First-principles data

reaction Si2* → 2 Si* on Si-terminated Mo3Si(110)
functional: optB88-vdW//rev-vdW-DF2
remark: not checked against measurements
reaction energy (each species adsorbed separately): -0.02 eV

ordered In0.125Al0.875N [Cm, no. 8], Na_Al, ordered compound, not a random alloy, Wyckoff site 2a, 4 × N at d_avg = 1.91 Å
functional: DFT (r2SCAN)
distance from the Na atom to its nearest neighbour, N (charge -1): 2.21 Å
displacement of the Na atom from the lattice site (charge -1): 0.03 Å
distance from the Na atom to its nearest neighbour, N (charge -2): 2.20 Å
displacement of the Na atom from the lattice site (charge -2): 0.04 Å

h-boron nitride [P6_3/mmc, no. 194], W_i
functional: hybrid DFT (HSE06)
distance from the W atom to its nearest neighbour, N (charge +3): 2.23 Å
distance from the W atom to its nearest neighbour, N (charge +2): 2.23 Å
distance from the W atom to its nearest neighbour, N (charge +1): 2.25 Å
distance from the W atom to its nearest neighbour, B (charge 0): 2.28 Å

oxygen at the coincidence-site-lattice interface between copper (111) and tantalum-terminated rock-salt TaN(111), interfacial solute density of one atom per 0.72 nm², 13:9 surface cells in coincidence at 13.9°, TaN side strained by -2.3% and -2.3%
functional: RPBE
remark: not checked against measurements; an idealized interface, with no sites tried inside the TaN; the partner has distorted
segregation energy from an interstitial site in bulk Cu (negative if bound) (most stable site): -2.88 eV